formula & space group & system & method & computed band gap [eV] \\
\hline
titanium niobium tantalum carbide (Ti$_2$NbTa$_2$C$_5$) & #160 & -1% uniaxial strain along [1-100] & LDA & 0.0 \\
hafnium vanadium tungsten carbide (Hf$_3$VWC$_5$) & #160 & - & r2SCAN & 0.0 \\